First-principles data

* C at an interstitial site near the interface between (11$\bar{2}$0)-oriented 4H-SiC and its SiO$_{2}$ overlayer, in a-SiO$_{2}$, 2.5 Å from interface 2, bonded to 2 O + 1 Si for q = +2 and 2 O + 1 Si for q = -2: HSE06 (remark: one site in one model; includes a wider rearrangement of the stack; the defect moves or rebonds away from this site; this method missed its lab check; includes rebonding) vertical level above valence band of 4H-SiC (charge +1 to 0) 1.91 eV, relaxation energy after the vertical transition (charge +1 to 0) 1.01 eV, mass-weighted displacement ΔQ between the charge states (+1/0) 14.8 amu^½ Å
* C at an interstitial site near the interface between (0001)-oriented 4H-SiC and its Al$_{2}$O$_{3}$ overlayer, 1.0 Å into the amorphous Al2O3 from interface 1, the Si face, (0001), of 4H-SiC against Al2O3, bonded to 1 O + 1 Si at charge +2, bonded to 1 Al + 1 H + 1 O + 1 Si at charge -2: HSE06 (remark: one site in one model; the glass itself may hold the carrier; includes a wider rearrangement of the stack; the defect moves or rebonds away from this site; not converged with the cell's size; this method missed its lab check; includes rebonding) vertical level above valence band of 4H-SiC (charge -1 to -2) 3.36 eV, relaxation energy after the vertical transition (charge -1 to -2) 0.59 eV, vertical level above valence band of 4H-SiC (charge -2 to -1) 1.72 eV, relaxation energy after the vertical transition (charge -2 to -1) 1.05 eV, mass-weighted displacement ΔQ between the charge states (-1/-2) 8.2 amu^½ Å